DFT results

| Compound | Space group | Case | Functional | Remark | Result |
|---|---|---|---|---|---|
| monoclinic FeHf<sub>2</sub>Se<sub>2</sub>TiZr<sub>3</sub> | Cm, No. 8 | - | PET-OMat-S (machine-learned potential) | - | VRH shear modulus G 57.82 GPa; modulus of elasticity (Hill average) 148.8 GPa; max. Γ phonon freq. (computed cell) 261.3 cm^-1; ΔH<sub>mix</sub> relative to Hf<sub>3</sub>Zr<sub>3</sub>FeSe<sub>2</sub> (P31m) and Zr<sub>3</sub>Ti<sub>3</sub>FeSe<sub>2</sub> (P31m) 16.55 meV per atom; ν<sub>H</sub> 0.287; polycrystalline longitudinal elastic wave velocity v<sub>l</sub> 4.692 km s⁻¹ |
| monoclinic Bi<sub>4</sub>Pt<sub>2</sub>Rh(001) surface | C2/m, No. 12 | 18.2 Å film | r²SCAN | - | average DOS within approximately ±0.2 eV of the Fermi level 0.496 states/eV per atom |
| monoclinic Mn<sub>2</sub>Ti<sub>7</sub>(110) surface | C2/m, No. 12 | 11.5 Å film | r2SCAN+rVV10 | - | E<sub>vac</sub> − E<sub>F</sub> 3.6 eV |
| tetragonal ordered ScRu<sub>2</sub>Ga<sub>0.5</sub>In<sub>0.5</sub> | P4/mmm, No. 123 | - | PET-MAD-S 1.6 (machine-learned potential) | - | V/N 16 Å³ per atom |
| rhombohedral BaCa<sub>6</sub>(10-10) surface | R-3, No. 148 | 14.2 Å film | vdW-DF2 | - | average DOS within approximately ±0.2 eV of the Fermi level 1.219 states/eV per atom |
| cubic Ba<sub>4</sub>O<sub>12</sub>Sn<sub>3</sub>Sr | Im-3m, No. 229 | - | PBEsol | - | cell length a 8.510 Å |
| SrLa4 | I4/mmm | Ta substituting for Sr, 1 in 5 | r²SCAN | - | substitutional energy 2.5 eV |
| Sc5Ti3N8 | R-3m | neutral N vacancy (next to 3 Sc and 3 Ti), 32-atom cell | HSE06 | - | average DOS within approximately ±0.4 eV of the Fermi level 0.222 states/eV per atom |
| CaMnNiP₂ | #119 | neutral P vacancy, 25-site supercell | PBEsol | - | average nearest-neighbor outward relaxation at the defect site -0.032 Å; maximum host-atom displacement 0.154 Å |
| orthorhombic Co<sub>6</sub>Ga<sub>5</sub>Hf | Cmmm, No. 65 | - | PET-OMat-S (machine-learned potential) | without LO-TO splitting | highest optical phonon frequency at Γ 252 cm^-1 |
| cubic AlO<sub>4</sub>V | F-43m, No. 216 | germanium at the vanadium position (Ge<sub>V</sub>), 1 in 4 | r²SCAN | - | total magnetization of the cell 1 μ_B; highest spin moment of any atom 0.146 μ_B |
| Cu3N | Pm-3m | S substituting for N, 1 in 8 | r2SCAN+D3(BJ)-ATM | - | calculated energy gap between occupied and unoccupied states 0.000 eV |